{"formula": "Fe7SnAl4", "sg": "P-3m1", "xc": "PBEsol", "near-Fermi-level density of states (DOS, window half-width ≈ 0.4 eV) [states/eV per atom]": 0.808, "spin polarization near the Fermi level [%]": -15.29, "VRH shear modulus G [GPa]": 71.88, "E_Hill [GPa]": 184.9, "elastic tensor component C11 [GPa]": 294.3, "elastic tensor component C12 [GPa]": 92.43}
{"formula": "MnAl", "sg": "P4/mmm", "case": "spins parallel", "xc": "LDA", "near-Fermi-level density of states (DOS, window half-width ≈ 0.4 eV) [states/eV per atom]": 0.655, "spin polarization near the Fermi level [%]": -34.96, "maximum atom-resolved spin moment [Bohr magnetons]": 2.051, "lab value": "MnAl (τ, P4/mmm): ordered moment = 1.94 μB (for Mn)"}
{"formula": "Sc5HfN6", "sg": "C2/m", "xc": "r²SCAN", "near-Fermi-level density of states (DOS, window half-width ≈ 0.4 eV) [states/eV per atom]": 0.122}
{"formula": "G-phase MnAl12", "case": "at a pressure of 5 GPa", "xc": "OFR2", "near-Fermi-level density of states (DOS, window half-width ≈ 0.4 eV) [states/eV per atom]": 0.270}
{"formula": "In4Sn4SbAs3", "sg": "P-43m", "xc": "r2SCAN+rVV10", "remark": "doubtful", "near-Fermi-level density of states (DOS, window half-width ≈ 0.4 eV) [states/eV per atom]": 0.332}
{"formula": "Fe5BPb2", "sg": "I4/mcm", "xc": "LDA", "near-Fermi-level density of states (DOS, window half-width ≈ 0.4 eV) [states/eV per atom]": 1.084, "spin polarization near the Fermi level [%]": -56.16, "maximum atom-resolved spin moment [Bohr magnetons]": 2.352}
{"formula": "Ni9Al2Si", "sg": "P4/mmm", "case": "at a pressure of 6 GPa", "xc": "TM", "near-Fermi-level density of states (DOS, window half-width ≈ 0.4 eV) [states/eV per atom]": 0.886}
{"formula": "NbAu", "sg": "Pnma", "xc": "HISS", "near-Fermi-level density of states (DOS, window half-width ≈ 0.4 eV) [states/eV per atom]": 0.537}
{"formula": "LiBa2Fe2N3", "sg": "C2/c", "xc": "PBEsol", "near-Fermi-level density of states (DOS, window half-width ≈ 0.4 eV) [states/eV per atom]": 0.479, "maximum atom-resolved spin moment [Bohr magnetons]": 1.745}
{"formula": "Fe3Ir2PdNi6", "sg": "Pmm2", "case": "+1.2% (001) biaxial strain", "xc": "HSE06", "near-Fermi-level density of states (DOS, window half-width ≈ 0.4 eV) [states/eV per atom]": 0.279, "spin polarization near the Fermi level [%]": 4.24, "maximum atom-resolved spin moment [Bohr magnetons]": 3.574}
{"formula": "LaIr2In9", "sg": "P6/mmm", "xc": "HSE06", "near-Fermi-level density of states (DOS, window half-width ≈ 0.4 eV) [states/eV per atom]": 0.299}
{"formula": "USn3", "sg": "P4/mmm", "xc": "LDA", "near-Fermi-level density of states (DOS, window half-width ≈ 0.4 eV) [states/eV per atom]": 1.633, "maximum atom-resolved spin moment [Bohr magnetons]": 1.589}
{"formula": "Hf5S2Se6Te2", "sg": "P3m1", "case": "+1.2% (0001) biaxial strain", "xc": "v2-sregTM", "near-Fermi-level density of states (DOS, window half-width ≈ 0.4 eV) [states/eV per atom]": 0.195}
{"formula": "Cs2KVBr6", "sg": "Fm-3m", "case": "AFM, alternating (111) planes", "xc": "r²SCAN", "remark": "doubtful: the average over energy may be far from the value at the Fermi level itself, and can even change the other way", "near-Fermi-level density of states (DOS, window half-width ≈ 0.4 eV) [states/eV per atom]": 0.419}
{"formula": "ScMo2AlIn3", "sg": "Cmmm", "case": "ordered Cmmm structure with 50% unlike-atom pairs", "xc": "r²SCAN", "near-Fermi-level density of states (DOS, window half-width ≈ 0.4 eV) [states/eV per atom]": 0.531, "relative energy vs. Fmm2 ordering [meV per atom]": -0.259}
{"formula": "La2RhIn8", "sg": "P4/mmm", "case": "shear strain of +1.5% between the [001] and [110] directions", "xc": "r²SCAN", "near-Fermi-level density of states (DOS, window half-width ≈ 0.4 eV) [states/eV per atom]": 0.395, "E(ε) − E(0) [meV per atom]": 0.646, "τ [GPa]": 0.535}